| crystal | symmetry | system | method | remark | result |
|---|---|---|---|---|---|
| MgO | Fm$\bar{3}$m | $\mathrm{Pd_{Mg}}$ defect, charge state +2, free-carrier scattering neglected, defect concentration 1 × 10²⁰ cm⁻³ | HSE06 (partly with r2SCAN force constants) + T-matrix and Boltzmann transport | the same calculation in r2SCAN missed its lab check on dopants that give free carriers | phonon thermal conductivity at 300 K with the defect's mass mismatch but unchanged force constants 44.8 W/(m K) |
| wurtzite InN | - | $\mathrm{Hf_{In}}$ defect, q = +1, defect density 1×10²⁰ cm⁻³, without phonon-carrier scattering, orientational average | PBEsol (partly with r2SCAN force constants) + T-matrix and Boltzmann transport | the same calculation in r2SCAN missed its lab check on dopants that give free carriers; the defect's scattering is probably a little low; the host's gap nearly or wholly closes in this functional | phonon thermal conductivity at 300 K with mean free paths limited to 20 nm by boundary scattering 11.3 W/(m K); phonon thermal conductivity at 300 K with mean free paths limited to 100 nm by boundary scattering 29.7 W/(m K); phonon thermal conductivity at 300 K with mean free paths limited to 1000 nm by boundary scattering 61.3 W/(m K) |
| 4H-SiC | P6$_3$mc | $\mathrm{Rh_{C}}$ defect, 4H polytype, C k site, charge state -1, Rh relaxed off-site, free-carrier scattering neglected, defect concentration 1×10²⁰ cm⁻³, directionally averaged | PBEsol (partly with r2SCAN force constants) + T-matrix and Boltzmann transport | the same calculation in r2SCAN missed its lab check on dopants that give free carriers; the defect's scattering is probably a little low; from a small supercell, whose images affect the defect strongly | phonon thermal conductivity at 300 K with mean free paths limited to 20 nm by boundary scattering 22.4 W/(m K); phonon thermal conductivity at 300 K with mean free paths limited to 100 nm by boundary scattering 42.6 W/(m K); phonon thermal conductivity at 300 K with mean free paths limited to 1000 nm by boundary scattering 65.7 W/(m K) |
| α-Ge | - | $\mathrm{I_{Ge}}$ defect, +1 charge state, excluding phonon scattering by free carriers | PBEsol (partly with r2SCAN force constants) + T-matrix and Boltzmann transport | the same calculation in r2SCAN missed its lab check on dopants that give free carriers; rough, as its electronic state depends on the k-points; the host's gap nearly or wholly closes in this functional; the force constants are rough | lattice thermal conductivity (LTC) with 1 × 10^17 defects/cm^3 at T = 300 K 49.7 W/(m K); κ$_{lat}$(300 K) at a defect concentration of 1×10¹⁸ cm⁻³ 48.3 W/(m K); κ$_L$ at 300 K with 1 × 10¹⁹ defects/cm³ 40.3 W/(m K); κ$_{latt}$(300 K) at a defect concentration of 1×10²⁰ cm⁻³ 22.6 W/(m K) |
| zinc-blende InAs | F$\bar{4}$3m | $\mathrm{W_{In}}$ defect, q = +1, 2 unpaired spins, without phonon-carrier scattering | HSE06 (partly with r2SCAN force constants) + T-matrix and Boltzmann transport | the same calculation in r2SCAN missed its lab check on dopants that give free carriers; the defect's scattering is probably a little low; leaves out scattering by the defect's spin or reorientation | lattice thermal conductivity (LTC) with 1 × 10^17 defects/cm^3 at T = 300 K 27.2 W/(m K); κ$_{lat}$(300 K) at a defect concentration of 1×10¹⁸ cm⁻³ 27.1 W/(m K); κ$_L$ at 300 K with 1 × 10¹⁹ defects/cm³ 26.1 W/(m K); κ$_{latt}$(300 K) at a defect concentration of 1×10²⁰ cm⁻³ 20.0 W/(m K); phonon heat conductivity for 1 × 10²¹ defects per cubic centimeter at 300 K 9.46 W/(m K) |
| zinc-blende GaSb | - | $\mathrm{W_{Ga}}$ defect, q = +1, 2 unpaired spins, without phonon-carrier scattering | r2SCAN + T-matrix and Boltzmann transport | this method missed its lab check on dopants that give free carriers; the defect's scattering is probably a little low; leaves out scattering by the defect's spin or reorientation | lattice thermal conductivity (LTC) with 1 × 10^17 defects/cm^3 at T = 300 K 36.2 W/(m K); κ$_{lat}$(300 K) at a defect concentration of 1×10¹⁸ cm⁻³ 35.7 W/(m K); κ$_L$ at 300 K with 1 × 10¹⁹ defects/cm³ 32.0 W/(m K); κ$_{latt}$(300 K) at a defect concentration of 1×10²⁰ cm⁻³ 19.2 W/(m K); phonon heat conductivity for 1 × 10²¹ defects per cubic centimeter at 300 K 7.21 W/(m K) |
| tetragonal rutile SnO$_2$ | - | $\mathrm{Fe_{i}}$ defect, charge state +2, 4 unpaired electrons, free-carrier scattering neglected, defect concentration 1 × 10²⁰ cm⁻³, directionally averaged | HSE06 (partly with r2SCAN force constants) + T-matrix and Boltzmann transport | the same calculation in r2SCAN missed its lab check on dopants that give free carriers; the defect's scattering is probably a little low; leaves out scattering by the defect's spin or reorientation | phonon thermal conductivity at 300 K with mean free paths limited to 20 nm by boundary scattering 9.41 W/(m K); phonon thermal conductivity at 300 K with mean free paths limited to 100 nm by boundary scattering 15.8 W/(m K); phonon thermal conductivity at 300 K with mean free paths limited to 1000 nm by boundary scattering 24.0 W/(m K) |
| cubic BP | - | $\mathrm{Al_{i}}$ defect, q = +2, S = 1/2, no scattering by free electrons or holes | HSE06 (partly with r2SCAN force constants) + T-matrix and Boltzmann transport | the same calculation in r2SCAN missed its lab check on dopants that give free carriers; leaves out scattering by the defect's spin or reorientation; from a small supercell, whose images affect the defect strongly; the force constants are rough | lattice thermal conductivity (LTC) with 1 × 10^17 defects/cm^3 at T = 300 K 534 W/(m K); κ$_{lat}$(300 K) at a defect concentration of 1×10¹⁸ cm⁻³ 521 W/(m K); κ$_L$ at 300 K with 1 × 10¹⁹ defects/cm³ 435 W/(m K); κ$_{latt}$(300 K) at a defect concentration of 1×10²⁰ cm⁻³ 237 W/(m K); phonon heat conductivity for 1 × 10²¹ defects per cubic centimeter at 300 K 97.2 W/(m K) |
| AlSb | F-43m | H on Sb's site, neutral, H relaxed off the site, like an interstitial beside a vacancy, 1e20 defects/cm³ | PBEsol (partly with r2SCAN force constants) + T-matrix and Boltzmann transport | the same calculation in r2SCAN missed its lab check; rough, as an atom is too loosely held to be harmonic | phonon thermal conductivity at 300 K with mean free paths limited to 20 nm by boundary scattering 2.68 W/(m K); phonon thermal conductivity at 300 K with mean free paths limited to 100 nm by boundary scattering 3.82 W/(m K); phonon thermal conductivity at 300 K with mean free paths limited to 1000 nm by boundary scattering 4.65 W/(m K) |
| wurtzite GaN | P63mc | Mn on Ga's site, charge +2, 2 unpaired electrons, no free-carrier scattering, 1e20 defects/cm³, averaged over directions | r2SCAN + T-matrix and Boltzmann transport | this method missed its lab check on dopants that give free carriers; the defect's scattering is probably a little low; leaves out scattering by the defect's spin or reorientation; the change in the bonds probably reaches beyond the atoms calculated | phonon thermal conductivity at 300 K with mean free paths limited to 20 nm by boundary scattering 17.0 W/(m K); phonon thermal conductivity at 300 K with mean free paths limited to 100 nm by boundary scattering 39.9 W/(m K); phonon thermal conductivity at 300 K with mean free paths limited to 1000 nm by boundary scattering 85.5 W/(m K) |
| m-ZrO$_2$ | - | $\mathrm{Ni_{i}}$ defect, 1E20 defects/cm3, charge +2 each, free-carrier scattering off, lattice constants a < b < c | r2SCAN + T-matrix and Boltzmann transport | this method missed its lab check on dopants that give free carriers; the defect's scattering is probably a little low; the host's anharmonic force constants fit less well than usual | κ$_{ph}$ (∥ a, 300 K) 9.27 W/(m K); lattice contribution to the thermal conductivity along [010] at 300 K 10.8 W/(m K); κ$_{ph}$ (⊥ ab, T = 300 K) 8.19 W/(m K) |
| β-Si$_3$N$_4$ | - | vanadium substituting for Si, charge state +1, free-carrier scattering neglected, directionally averaged | HSE06 (partly with r2SCAN force constants) + T-matrix and Boltzmann transport | the same calculation in r2SCAN missed its lab check on dopants that give free carriers; the defect's scattering is probably a little low; this method makes the pure crystal's conductivity far too high | lattice thermal conductivity (LTC) with 1 × 10^17 defects/cm^3 at T = 300 K 204 W/(m K); κ$_{lat}$(300 K) at a defect concentration of 1×10¹⁸ cm⁻³ 202 W/(m K); κ$_L$ at 300 K with 1 × 10¹⁹ defects/cm³ 188 W/(m K); κ$_{latt}$(300 K) at a defect concentration of 1×10²⁰ cm⁻³ 125 W/(m K); phonon heat conductivity for 1 × 10²¹ defects per cubic centimeter at 300 K 52.4 W/(m K) |
| ZB InP | - | $\mathrm{N_{i}}$ defect, charge state q = 0, spin S = 1/2 | HSE06 (partly with r2SCAN force constants) + T-matrix and Boltzmann transport | the same calculation in r2SCAN missed its lab check; leaves out scattering by the defect's spin or reorientation; from a small supercell, whose images affect the defect strongly; rough, as an atom is too loosely held to be harmonic | lattice thermal conductivity (LTC) with 1 × 10^17 defects/cm^3 at T = 300 K 71.1 W/(m K); κ$_{lat}$(300 K) at a defect concentration of 1×10¹⁸ cm⁻³ 66.9 W/(m K); κ$_L$ at 300 K with 1 × 10¹⁹ defects/cm³ 50.7 W/(m K); κ$_{latt}$(300 K) at a defect concentration of 1×10²⁰ cm⁻³ 27.2 W/(m K); phonon heat conductivity for 1 × 10²¹ defects per cubic centimeter at 300 K 12.2 W/(m K) |
| c-In$_2$O$_3$ | - | $\mathrm{La_{In}}$ defect, indium site of C2 point symmetry, charge q = +2, scattering from mobile carriers omitted, [defect] = 1 × 10²⁶ m⁻³ | PBEsol (partly with r2SCAN force constants) + T-matrix and Boltzmann transport | the same calculation in r2SCAN missed its lab check on dopants that give free carriers; rough, as an atom is too loosely held to be harmonic | phonon thermal conductivity at 300 K with the defect's mass mismatch but unchanged force constants 12.7 W/(m K) |
| wurtzite ZnO | P63mc | V on Zn's site, charge +1, 2 unpaired electrons, no free-carrier scattering, 1e20 defects/cm³, averaged over directions | HSE06 (partly with r2SCAN force constants) + T-matrix and Boltzmann transport | the same calculation in r2SCAN missed its lab check on dopants that give free carriers; the defect's scattering is probably a little low; leaves out scattering by the defect's spin or reorientation | phonon thermal conductivity at 300 K with mean free paths limited to 20 nm by boundary scattering 10.4 W/(m K); phonon thermal conductivity at 300 K with mean free paths limited to 100 nm by boundary scattering 20.8 W/(m K); phonon thermal conductivity at 300 K with mean free paths limited to 1000 nm by boundary scattering 35.8 W/(m K) |
| beta-Ga2O3 | C2/m | Bi on Ga's site, octahedral Ga site, neutral, 1e20 defects/cm³, averaged over directions | r2SCAN + T-matrix and Boltzmann transport | this method missed its lab check | phonon thermal conductivity at 300 K with mean free paths limited to 20 nm by boundary scattering 5.02 W/(m K); phonon thermal conductivity at 300 K with mean free paths limited to 100 nm by boundary scattering 7.17 W/(m K); phonon thermal conductivity at 300 K with mean free paths limited to 1000 nm by boundary scattering 9.75 W/(m K) |